We ran r2SCAN on trigonal Bi<sub>2</sub>Ga<sub>2</sub>InSb [P3m1, trigonal] and found that its heat of formation is -0.09 eV atom⁻¹.